Simulation summary

Within r2SCAN+rVV10, a gain peak (mostly the O-H stretch of hydrogen-bonded OH bonded to Si) in the infrared difference spectrum (after less before, reacting groups only, field normal to the surface, 20 cm-1 line width) of the step (O)2Hf(NEtMe)2* + H2O → (O)2Hf(NEtMe)(OH)* + HNEtMe (earlier: Hf(NEtMe)4 binds at O-H and loses NEtMe as HNEtMe, then the grafted group loses NEtMe as HNEtMe to another O-H) on amorphous SiO2 with 4.1 OH per nm² (1.5 nm² cell) (remark: not checked against measurements; one small patch, and a learned potential made the glass; the product may have lower forms) is found to have an increase in I_IR per cell, reported as one line of the same peak amplitude of 11 km/mol.
the gas-phase dissociation Sn(hmds)(OH) → Sn(OH) + hmds (hmds: bis(trimethylsilyl)amido) was studied in r2SCAN-D4//ωB97X-D3(BJ) (remark: not checked against measurements), where its bond strength (BDE, 0 K) equals 3.33 eV.
Within r2SCAN+rVV10, a shorted capacitor of polar (Pca21) Hf0.5Zr0.5O2 (111) between Pt(111) electrodes (6 cation planes thick, ordered alloy, fcc Pt strained to fit the film, abrupt single-domain model, polarization counted from cubic fluorite, with Si in place of all the outermost cations at its top interface, polarized away from the top interface) (remark: not checked against measurements; the film became distorted at an interface) is found to have an average out-of-plane polar cation–anion displacement in the bulk of 0.17 Å.
Within LAK on r2SCAN geometries, an O atom (bonded to 1 In and 3 Ga; 3.50 Å from the defect) at an O vacancy holding two H (charge +2; as one H on metal and a hydroxyl; the missing O was bonded to 2 Ga and 1 Zn; nearest metals Ga at 1.8 Å, Ga at 1.9 Å, Zn at 2.6 Å, Ga at 2.9 Å and Ga at 3.7 Å) in amorphous 1:4:1 indium-gallium-zinc oxide (remark: such values missed their lab check; a learned potential made the glass) is found to have a nuclear quadrupole coupling constant C_Q of ¹⁷O of 2.31 MHz.